DFT results

| crystal | system | method | remark | result |
|---|---|---|---|---|
| tetragonal pentatungsten trisilicide | geometry optimized at the r²SCAN level | hybrid DFT (HSE06) | - | resistivity–mean free path product for transport along a, constant-λ approximation 16.0 ×10⁻¹⁶ Ω m²; resistivity–mean free path product for transport along c, constant-λ approximation 18.7 ×10⁻¹⁶ Ω m²; ρ·λ (constant-MFP model, with ρ taken as 3/Tr σ) 16.8 ×10⁻¹⁶ Ω m² |
| polar orthorhombic (Pca21) ZrO2 with Sr on 3.12% of the cation sites and compensating vacancies on 1.56% of the O sites | (111) film at -2% biaxial strain, one quasi-random Zr31SrO63 cell | DFT (LDA) | not checked against measurements | lattice constant a 5.180 Å; unit-cell edge b 4.987 Å; c-axis length 5.020 Å |
| oxygen vacancy (V_O) in amorphous gallium zinc oxide with Ga:Zn = 1:2 | 156-atom model no. 5, E_F = E_CBM, chemical potential from ½O2 | HSE06 (relaxed in HSE06) | a learned potential made the glass; not checked against measurements | formation energy at the most stable site in charge state +2 3.28 eV; formation energy at the most stable site in charge state 0 2.91 eV |
| gas-phase reaction HfCpCl3 + SiH3OH → Hf(OSiH3)Cl3 + CpH | second reactant: a molecular model of a lone silanol, in its smallest model; surface modeled: silica | transition-state theory with Eckart tunneling on ωB97M-V//ωB97X-D3(BJ) | not checked against measurements | log10 of the reaction efficiency k/k_coll at 100 °C in the high-pressure limit -15.2; log10 of the reaction efficiency k/k_coll at 200 °C in the high-pressure limit -13.3; log10 of the reaction efficiency k/k_coll at 300 °C in the high-pressure limit -12.1; log10 of the reaction efficiency k/k_coll at 400 °C in the high-pressure limit -11.1 |
| solid ruthenium 2,4-pentanedionate (Ru(C5H7O2)3) | crystalline molecular solid, P21/c, 4 formula units per primitive unit cell, crystallographic disorder removed in the model | PBE0-D4//rev-vdW-DF2 | the same calculation in rev-vdW-DF2 missed its lab check on differences between like compounds | sublimation energy excluding zero-point and thermal contributions 134.5 kJ mol⁻¹; sublimation enthalpy ΔH_sub at 298 K 129.1 kJ mol⁻¹; D4 London dispersion contribution to the sublimation energy (no vibrations) 141.1 kJ mol⁻¹ |
| beta-gallia | F incorporated on the O sublattice adjacent to Li incorporated on the Ga sublattice, most stable configuration of each charge state | DD-r2SCAN | the supercell may bias an open shell's anisotropy; not checked against measurements | biaxial strain coefficient of the formation energy, (001) plane, tensile strain positive, charge state q = 0 -45 meV/%; strain derivative of the defect formation energy under uniaxial tension along [100], charge state 0 -29 meV/% |
| atomic Cl adsorbed on bare cubic TaN(100), distorted | coverage of 0.65 nm⁻² | rev-vdW-DF2 | the same calculation in r2SCAN+rVV10 missed its lab check; the thin slab distorts; the surface is metastable, as it has a lower form | adsorption energy, defined as E(adsorbate/surface) − E(surface) − E(free adsorbate) -4.36 eV; adsorption energy per half Cl2 molecule consumed, free Cl2 as reference -2.94 eV |
| the reaction BH3* + I* → BH2* + HI* on Mo(110) | - | RPBE//rev-vdW-DF2 | not checked against measurements | reaction energy for separately adsorbed reactants and products 2.17 eV |